osmium monosilicide (OsSi) (space group Pm-3m), point defect Si_Os
functional: r2SCAN + dilute-defect thermodynamics with r2SCAN vibrations
remark: not checked against measurements; uses lower magnetic states in which it wasn't relaxed
log10 ceq (per lattice site) at 400 °C, stoichiometric composition: -22.9
log10 of the equilibrium defect site fraction (per lattice site) at 400 °C, 0.2 at.% Os excess: -31.0
log10 of the equilibrium defect site fraction (per lattice site) at 400 °C, 0.2 at.% Si excess: -14.7

Al6Re (space group Cmcm), Re on Al's site, site of multiplicity 8 and symmetry 2..
functional: RPBE + dilute-defect thermodynamics with r2SCAN vibrations
remark: not checked against measurements
log10 ceq (per lattice site) at 400 °C, stoichiometric composition: -15.8
log10 of the equilibrium defect site fraction (per lattice site) at 400 °C, 0.2 at.% Al excess: -22.7
log10 of the equilibrium defect site fraction (per lattice site) at 400 °C, 0.2 at.% Re excess: -6.3

PdAl (space group P2_13), point defect Pd_i, non-split, open-site interstitial, lowest E_f of those found
functional: r2SCAN + dilute-defect thermodynamics with r2SCAN vibrations
remark: not checked against measurements
log10 ceq (per lattice site) at 400 °C, stoichiometric composition: -22.5
log10 of the equilibrium defect site fraction (per lattice site) at 400 °C, 0.2 at.% Al excess: -26.6
log10 of the equilibrium defect site fraction (per lattice site) at 400 °C, 0.2 at.% Pd excess: -18.4

Al3Zr (space group Pm-3m), Zr on Al's site
functional: RPBE + dilute-defect thermodynamics with r2SCAN vibrations
remark: not checked against measurements
log10 ceq (per lattice site) at 400 °C, stoichiometric composition: -5.3
log10 of the equilibrium defect site fraction (per lattice site) at 400 °C, 0.2 at.% Al excess: -8.2
log10 of the equilibrium defect site fraction (per lattice site) at 400 °C, 0.2 at.% Zr excess: -2.7

Mo3Al (space group Pm-3n), point defect Al_i, Al interstitial in a split configuration with the Mo atom at a Mo site, Al-Mo axis ≈ ⟨011⟩
functional: PBEsol + dilute-defect thermodynamics with r2SCAN vibrations
remark: not checked against measurements
log10 ceq (per lattice site) at 400 °C, stoichiometric composition: -47.8
log10 of the equilibrium defect site fraction (per lattice site) at 400 °C, 0.2 at.% Al excess: -42.9
log10 of the equilibrium defect site fraction (per lattice site) at 400 °C, 0.2 at.% Mo excess: -52.7

aluminium (Al) (space group Fm-3m), point defect Al_i, near-⟨100⟩ Al-Al split interstitial on the Al site
functional: PBEsol + dilute-defect thermodynamics with r2SCAN vibrations
remark: not checked against measurements
log₁₀ of the thermal-equilibrium defect concentration at 400 °C, in defects per lattice site: -16.3

ZrAl (space group Cmcm), point defect V_Zr
functional: r2SCAN + dilute-defect thermodynamics with r2SCAN vibrations
remark: this method missed its lab check on diffusion in compounds; uses lower magnetic states in which it wasn't relaxed
log10 ceq (per lattice site) at 400 °C, stoichiometric composition: -21.9
log10 of the equilibrium defect site fraction (per lattice site) at 400 °C, 0.2 at.% Al excess: -18.2
log10 of the equilibrium defect site fraction (per lattice site) at 400 °C, 0.2 at.% Zr excess: -25.5

OsAl (space group Pm-3m), point defect V_Os
functional: r2SCAN + dilute-defect thermodynamics with r2SCAN vibrations
remark: this method missed its lab check on diffusion in compounds; uses lower magnetic states in which it wasn't relaxed
log10 ceq (per lattice site) at 400 °C, stoichiometric composition: -10.5
log10 of the equilibrium defect site fraction (per lattice site) at 400 °C, 0.2 at.% Al excess: -8.6
log10 of the equilibrium defect site fraction (per lattice site) at 400 °C, 0.2 at.% Os excess: -12.3

CuAl (space group C2/m), Cu vacancy, site of multiplicity 2 and symmetry 2/m, cell with β = 125°
functional: r2SCAN + dilute-defect thermodynamics with r2SCAN vibrations
remark: this method missed its lab check on diffusion in compounds
log10 ceq (per lattice site) at 400 °C, stoichiometric composition: -6.5
log10 of the equilibrium defect site fraction (per lattice site) at 400 °C, 0.2 at.% Al excess: -5.9
log10 of the equilibrium defect site fraction (per lattice site) at 400 °C, 0.2 at.% Cu excess: -7.0

PdSi (space group Pnma), Si on Pd's site
functional: RPBE + dilute-defect thermodynamics with r2SCAN vibrations
remark: not checked against measurements
log10 ceq (per lattice site) at 400 °C, stoichiometric composition: -8.1
log10 of the equilibrium defect site fraction (per lattice site) at 400 °C, 0.2 at.% Pd excess: -15.3
log10 of the equilibrium defect site fraction (per lattice site) at 400 °C, 0.2 at.% Si excess: -2.8

pentamolybdenum trisilicide (Mo5Si3) (space group I4/mcm), point defect Si_Mo, site symmetry -42m, multiplicity 4
functional: PBEsol + dilute-defect thermodynamics with r2SCAN vibrations
remark: not checked against measurements
log10 ceq (per lattice site) at 400 °C, stoichiometric composition: -9.0
log10 of the equilibrium defect site fraction (per lattice site) at 400 °C, 0.2 at.% Mo excess: -15.3
log10 of the equilibrium defect site fraction (per lattice site) at 400 °C, 0.2 at.% Si excess: -2.7

titanium trialuminide (Al3Ti) (space group I4/mmm), Ti_Al–Al_i complex, lowest-energy configuration found, D0_22 structure
functional: r2SCAN + dilute-defect thermodynamics with r2SCAN vibrations
remark: not checked against measurements; uses lower magnetic states in which it wasn't relaxed
log10 ceq (per lattice site) at 400 °C, stoichiometric composition: -28.0
log10 of the equilibrium defect site fraction (per lattice site) at 400 °C, 0.2 at.% Al excess: -33.4
log10 of the equilibrium defect site fraction (per lattice site) at 400 °C, 0.2 at.% Ti excess: -22.8

Ru2Al3 (space group I4/mmm), point defect V_Ru
functional: r2SCAN + dilute-defect thermodynamics with r2SCAN vibrations
remark: this method missed its lab check on diffusion in compounds; uses lower magnetic states in which it wasn't relaxed
log10 ceq (per lattice site) at 400 °C, stoichiometric composition: -15.3
log10 of the equilibrium defect site fraction (per lattice site) at 400 °C, 0.2 at.% Al excess: -8.4
log10 of the equilibrium defect site fraction (per lattice site) at 400 °C, 0.2 at.% Ru excess: -22.3

ruthenium monoaluminide (RuAl) (space group Pm-3m), point defect Ru_Al
functional: PBEsol + dilute-defect thermodynamics with r2SCAN vibrations
remark: not checked against measurements; uses lower magnetic states in which it wasn't relaxed
log10 ceq (per lattice site) at 400 °C, stoichiometric composition: -8.1
log10 of the equilibrium defect site fraction (per lattice site) at 400 °C, 0.2 at.% Al excess: -13.4
log10 of the equilibrium defect site fraction (per lattice site) at 400 °C, 0.2 at.% Ru excess: -2.7

tantalum trialuminide (Al3Ta) (space group I4/mmm), point defect Ta_Al, multiplicity 2, point symmetry D_4h, Strukturbericht D0_22
functional: PBEsol + dilute-defect thermodynamics with r2SCAN vibrations
remark: not checked against measurements
log10 ceq (per lattice site) at 400 °C, stoichiometric composition: -9.3
log10 of the equilibrium defect site fraction (per lattice site) at 400 °C, 0.2 at.% Al excess: -18.0
log10 of the equilibrium defect site fraction (per lattice site) at 400 °C, 0.2 at.% Ta excess: -2.7

nickel monoaluminide (NiAl) (space group Pm-3m), point defect Al_i, near-⟨01-1⟩ Al-Al split interstitial on the Al site
functional: r2SCAN + dilute-defect thermodynamics with r2SCAN vibrations
remark: not checked against measurements
log10 ceq (per lattice site) at 400 °C, stoichiometric composition: -39.4
log10 of the equilibrium defect site fraction (per lattice site) at 400 °C, 0.2 at.% Al excess: -36.4
log10 of the equilibrium defect site fraction (per lattice site) at 400 °C, 0.2 at.% Ni excess: -40.9